First-principles data

We ran dielectric-dependent r²SCAN hybrid on r²SCAN geometries on the V_P defect at the 90° Shockley partial with P core in cubic InP (indium phosphide) (F-43m) (Burgers vector 1/6⟨112⟩, line along ⟨110⟩, glide plane (111), core structure: glide set, with the double-period reconstruction, one defect per 16.7 Å of line) (remark: the same calculation in r2SCAN missed its lab check in Si; includes the potential of a charged line, which depends on the cell; a neighbour fills the vacancy at the core or in the bulk) and found that its dislocation binding energy with the Fermi level at the middle of the band gap, positive if attractive, defect charge +1 in the bulk and -1 at the dislocation core is 1.63 eV.